Computed values

Q: What does DFT-r2SCAN give for MgZn2O3 (space group P3m1) (+4.5% biaxial strain in the (0001) plane)?
A: The a-axis length is 3.373 Å, the unit cell dimension c is 7.611 Å, the mass per unit volume is 4.497 g/cm3, the average nearest-neighbour interatomic distance is 1.987 Å, the d_min(O–first shell) is 1.983 Å and the longest center-to-vertex distance in the O coordination polyhedron is 2.029 Å.

Q: What does r2SCAN0 give for cubic SrCaIn4O8 (space group No. 216)?
A: The computed band gap E_g is 4.45 eV.

Q: What does PET-OMAD-S (machine-learned potential) give for orthorhombic Ti3Mn (space group No. 71) (under an applied pressure of 6 GPa) (remark: without LO-TO splitting)?
A: The highest optical phonon frequency at Γ is 308 cm^-1.

Task: estimate the DFT-PBEsol result for MgCd2Se3 (space group Cmc21) (-1% biaxial strain in the (001) plane).
Answer: computed E_g (direct) 1.197 eV